First-principles data

Na2AuCuSe2 (C2/m) by TASK → electron effective mass m* 0.41 m_0
Ti3Zn2Ga (P4/mmm), +0.75% (001) biaxial strain by GGA-PBEsol → N(E) within ~0.2 eV of EF 0.947 states/eV per atom, strain energy 0.826 meV atom⁻¹, ⟨σ∥⟩ (tension positive) 0.991 GPa